| compound | space group | case | functional | remark | result |
|---|---|---|---|---|---|
| Mg2Cd4Se3Te3 | Cm | Sb-on-Mg substitution (SbMg) (next to 3 Se and 1 Te), 1/6 substitution | LDA | doubtful: the moment doesn't fit the electron count, so bands are partly filled on this k-mesh | total spin moment m_s of the cell 0.749 μB; maximum site-projected spin moment 0.194 μB |
| PdTe2 | P-3m1 | Ga substituting for Pd, 1 in 9 | r2SCAN | - | ΔE_sub 0.65 eV |
| BaPd6Sb4 | P-6m2 | Ge-on-Sb substitution (GeSb) (9-fold site), 1/12 substitution | LDA | doubtful: it includes the strain energy of another functional's geometry | ΔE_sub 0.00 eV |
| Ru2GeSi | Fm-3m | - | PBEsol | - | formation energy from the elements -0.49 eV per atom |
| (110)-oriented BaCd surface | Pm-3m | 14.7 Å thin film | LDA | doubtful: it includes the strain energy of another functional's geometry | surface formation energy 0.53 J/m^2 |
| Ba2TiSe4 | P2_1/m | neutral interstitial O (O_i), supercell size: 28 atoms | HSEsol | - | theoretical width of the largest electronic gap close to E_F 2.727 eV; theoretical ε(lowest unoccupied) − ε(highest occupied) 2.727 eV |
| RuRh3 | - | (100) film, about 8 Å thick, with Os for the outermost Ru | PBEsol | - | near-Fermi-level density of states (DOS, window half-width ≈ 0.2 eV) 1.579 states/eV per atom |
| (100)-oriented NaBGeO4 surface | I-4 | 9.6 Å thin film | HSEsol+SOC | - | theoretical band-gap energy 3.73 eV |
| Ag2BiO3 | Pc | - | PBEsol | - | mean interatomic distance between silver and its 2 nearest neighbouring atoms 2.149 angstrom |
| BaEu2Cu6Al3 | C2/m | - | HISS | - | theoretical band-gap energy 0.00 eV |
| PtNi3Si4 | P2_1/m | - | HSE06 | doubtful: it includes the strain energy of another functional's geometry | formation energy from the elements -0.59 eV per atom |
| Ti4Pt4GeSi3 | R3m | neutral Pt antisite on the Ti site (PtTi) (site 1 of 4), supercell size: 36 atoms | HSE06 | - | theoretical ε(lowest unoccupied) − ε(highest occupied) 0.606 eV |
| MgAg6Bi | P-6m2 | neutral vacancy on the Ag sublattice (VAg) (site 2 of 2), 24-site supercell, all Δμ = 0 relative to the elemental phases | HSE06 | doubtful: it includes the strain energy of another functional's geometry | defect formation energy 0.45 eV |
| (10-11)-oriented LaYO3 surface | P6/mmm | 16.2 Å thin film | HSE06 | - | mean nearest-neighbour distance 2.279 angstrom; slab thickness between the outermost nuclei 14.79 angstrom; minimum distance between any two atoms 2.158 angstrom |
| Ga4PAsSb2 | I-4 | Te substituting for P, 1 in 4 | TM | doubtful: it includes the strain energy of another functional's geometry | ΔE_sub 1.03 eV |
| MnPd2Ga | P4/mmm | - | PBEsol | - | cell parameter a 3.962 angstrom; unit cell dimension c 3.616 angstrom |
| (11-20)-oriented mitrofanovite Pt3Te4 surface | - | 6.0 Å thin film | PBEsol | - | work function φ 4.76 eV |
| YScPd2 | P4/mmm | - | PET-MAD-S 1.6 (machine-learned potential) | - | lowest optical-branch frequency at the BZ center (negative for an imaginary mode) 84.56 cm-1 |
| (101)-oriented RhPdBi4 surface | P4/mmm | 3.9 Å thin film | PBEsol | doubtful: the k-mesh, or the interpolation on it, may be too coarse | near-Fermi-level density of states (DOS, window half-width ≈ 0.2 eV) 0.533 states/eV per atom |
| (010)-oriented AgCu9 surface | C2/m | 7.2 Å thin film | r2SCAN | - | mean nearest-neighbour distance 2.482 angstrom; slab thickness between the outermost nuclei 5.838 angstrom; minimum distance between any two atoms 2.445 angstrom |
| NiCu5 | P-3m1 | - | LDA | - | near-Fermi-level density of states (DOS, window half-width ≈ 0.2 eV) 0.451 states/eV per atom; electron spin polarization in an energy window around E_F -5.81 %; maximum site-projected spin moment 0.134 μB |
| Ir3PtAl4 | P4/mmm | neutral vacancy on the Pt sublattice (VPt), 32-site supercell, all Δμ = 0 relative to the elemental phases | PET-OMat-S (machine-learned potential) | - | defect formation energy 1.65 eV |
| L12 NbRu3 | Pm-3m | Pb substituting for Ru, 1 in 24 | HSE06 | - | near-Fermi-level density of states (DOS, window half-width ≈ 0.4 eV) 0.765 states/eV per atom |
| Cs2MgFeC6N6 | Fm-3m | - | HSE06 | - | theoretical width of the largest electronic gap close to E_F 5.824 eV; theoretical ε(lowest unoccupied) − ε(highest occupied) 5.824 eV |